Calculated properties

| compound | space group | case | theory | remark | E_surf [J/m²] | experimental value |
|---|---|---|---|---|---|---|
| TlCu2AsS4 | I-42m | (101) slab | r²SCAN+rVV10 | perhaps lowered by a distortion | 0.23 | - |
| FeRhAl2 | P4/nmm | (110) slab | r2SCAN | - | 1.62 | - |
| B2O3 | Cc | (31-1) slab | r2SCAN | - | 0.75 | B2O3 (phase not stated): mean surface energy 0.096 J/m² (solid) |
| MgMo3Co4Ge4 | I-42m | (213) slab, no spin | r²SCAN+rVV10 | may be polar | 2.67 | - |
| MnFeC | P63mc | (10-11) slab, no spin | PBEsol | - | 3.36 | - |
| CsK4BaMg8Ga8(NO)F48·2H2O | P1 | (1-10) slab | r2SCAN | - | 0.58 | - |
| Co3Si5 | P-4n2 | (111) slab | r2SCAN | perhaps lowered by a distortion | 0.83 | - |
| Ti2NiB3 | Pmmm | (109) surface, no spin | r2SCAN | - | 3.00 | - |
| AgMn2AlTe4 | I-42m | (001) surface | r²SCAN+rVV10 | - | 0.51 | - |
| Ni2B | I4/mcm | (312) slab, no spin | r2SCAN | - | 2.53 | - |
| Sr4Be3Si20 | Pm-3n | (210) slab | r2SCAN | - | 1.02 | - |
| PCl5 | P4/nmm | (111) slab | r²SCAN+rVV10 | - | 0.17 | - |
| Li3La2V4O12 | Cmmm | (001) slab | r2SCAN | - | 1.00 | - |
| Sr8Ru4WTeO24 | P2/m | (10-1) slab | r2SCAN | perhaps lowered by a distortion | 0.91 | - |
| K3SnOF5 | P21 | (101) surface | r2SCAN | - | 0.33 | - |
| Pt2Ga3Si | Pn-3m | (110) slab | r2SCAN | - | 1.16 | - |
| LuCoC | P4/mmm | (110) slab | r2SCAN | - | 1.40 | - |
| VCr2P3 | P63/mcm | (10-11) slab | r2SCAN | - | 1.62 | - |
| HfAsSe | Immm | (011) slab | r²SCAN+D4 | - | 0.65 | - |
| BaMn2N2 | I4/mmm | (112) slab | r2SCAN | - | 1.03 | - |
| Zn2SnGeP4 | I-4 | (121) slab | r2SCAN | - | 0.89 | - |
| ScTaB4 | Immm | (112) slab | r2SCAN | - | 2.88 | - |
| Mn4Ni3Al | Imm2 | (114) slab | r2SCAN | - | 1.77 | - |
| Nb12MoSn3 | Pmmm | (011) slab | r2SCAN | - | 2.27 | - |
| Zr3Co | Cmcm | (001) surface | r2SCAN | - | 1.84 | - |
| SrBeI4 | I41/a | (103) slab | r2SCAN | - | 0.11 | - |
| Ti5Mn8 | Cm | (11-1) slab | r2SCAN | - | 2.02 | - |
| MnAl2 | C2/c | (001) slab | r2SCAN | - | 1.17 | - |
| LaCoB4 | Pbam | (211) surface | r2SCAN | - | 1.64 | - |
| Zr4IrSi4 | C2/m | (114) slab | r2SCAN | - | 1.81 | - |
| Ni3ZnAs2 | P6/mmm | (21-32) slab, no spin | r2SCAN | - | 0.83 | - |
| VSiO3 | R-3 | (10-11) slab | r2SCAN | - | 1.86 | - |